Computed values

## YSi (space group Cmcm), on the lattice of LuSi
HISS results
density of states within about 0.2 eV of the Fermi level: 0.375 states/eV per atom
mean Fermi velocity: 5.767 10⁵ m/s

## CdTiMg$_{2}$ (space group P4/mmm)
hybrid DFT (HSE06) results
remark: not the ground state
density of states within about 0.2 eV of the Fermi level: 0.313 states/eV per atom
spin polarisation near the Fermi level: -54.41 %
shear modulus (Hill average): 37.33 GPa
Young's modulus (Hill average): 91.23 GPa
elastic constant C11: 89.06 GPa
elastic constant C12: 41.71 GPa